Simulation summary

Within TPSS, ordered Rb0.5Na0.5MgSb (space group P4mm, tetragonal) is found to have a formation energy from the elements of -0.56 eV atom⁻¹.

Sr3ZnCuO5 (space group Imm2) was studied in DFT (LDA) (remark: doubtful: it includes the strain energy of another functional's geometry), where its formation energy from the elements equals -2.38 eV atom⁻¹.

Within DFT-PBEsol, AlMnNiW (space group F-43m, cubic) (+1.5% shear strain between [001] and [110]) is found to have a minimum optical phonon frequency ω_min at the Γ point (imaginary modes negative) of 178.9 cm-1.

Within PET-OMAD-S+D3(BJ) (machine-learned potential), ordered In0.75Ga0.25P0.75As0.25 (space group Pm, monoclinic) (-0.75% biaxial strain in the (001) plane) is found to have an elastic strain energy of 1.043 meV atom⁻¹ and an average in-plane stress (tensile positive) of -0.955 GPa.